DFT results

Compound; Symmetry; Theory; Largest shear thickness coupling k2 [%]; Largest clamped film e31f [C/m²]; Largest harvesting figure [GPa]
C3H5CdNO2S; P2_12_12_1; r2SCAN+rVV10 and r2SCAN; 0.4; 0.10; 0.12
Li8GeO6; P6_3cm; r2SCAN; 0.0; 0.05; 0.03
Sr4GeP4; P-43n; r2SCAN+rVV10 and r2SCAN; 0.1; 0.08; 0.04
Y3WO7; C2221; r2SCAN+U and HSE06; 0.0; 0.08; 0
Ag2SnTeS2; Imm2; r2SCAN+rVV10 and r2SCAN; 4.0; 0.35; 1.2
gold phosphide (Au3P11); Cm; r2SCAN; 0.7; 0.20; 0.29
neodymium iron oxide (Nd3FeO6); Cmc2_1; r2SCAN+U and HSE06; 1.1; 0.31; 0.75
lanthanum yttrium oxide (La3Y5O12); P1; r2SCAN; 0.2; 0.11; 0.09
strontium magnesium chromium nitride (SrMg2CrN4); Pmn2_1; r2SCAN; 13.5; 1.13; 11.8
Y5Mo2O12; Pmn21; r2SCAN+U and HSE06; 0.2; 0.24; 0.36
kurgantaite (SrCaB5O9Cl·H2O); -; r2SCAN; 11.6; 1.88; 23.7
platinum titanium oxide (PtTiO4); I4_1md; r2SCAN; 0.2; 0.48; 0.7
barium lutetium oxide (Ba3Lu4O9); R3; r2SCAN; 0.6; 0.41; 1.0
Ba4As2O; I4mm; r2SCAN+rVV10 and r2SCAN; 4.4; 0.60; 1.9
nickel gallium chromium sulfide (NiGaCr4S8); F-43m; r2SCAN and PBEsol+U; 0.0; 0.04; 0.01
magnesium zinc oxide (Mg2ZnO3); Cmc2_1; r2SCAN; 24.6; 1.55; 30.6
strontium vanadium oxide (Sr2V3O9); Cc; r2SCAN+U and HSE06; 1.9; 0.32; 0.73
Al2CS; P-4m2; r2SCAN; 0.1; 0.15; 0.23
potassium tin oxide (K2SnO2); P2_12_12_1; r2SCAN; 0.7; 0.10; 0.13
AlTa3(PO4)6; R3; r2SCAN; 0.2; 0.14; 0.24
Al5C3N; P6_3mc; r2SCAN; 0.2; 0.15; 0.2
NdP3O9·3H2O; P-6; r2SCAN; 2.3; 0.22; 0.87
magnesium chromium oxide (MgCr2O6); Amm2; r2SCAN+U and HSE06; 5.0; 0.38; 3.5
Mg2SnGeP4; I-4; r2SCAN; 0.4; 0.14; 0.2
alpha-quartz GeO2; -; r2SCAN; 6.8; 0.44; 3.6
Zn2ScSbO6; R3; r2SCAN; 2.0; 0.98; 4.2
Hf2Pd2GaBi intermetallic; I-42d; r2SCAN; 0.4; 0.25; 0.29
matteuccite (NaHSO4·H2O); -; r2SCAN; 2.3; 0.18; 0.86
dysprosium silver selenide (DyAgSe2); P2_12_12_1; r2SCAN; 0.2; 0.11; 0.08
LaScGe2O7; C2; r2SCAN; 15.3; 1.05; 8.1
RbIO2F2; Pca2_1; r2SCAN; 6.5; 0.22; 0.9
tetragonal spinel LiZnNbO4; P4322; r2SCAN; 0.0; 0.12; 0.11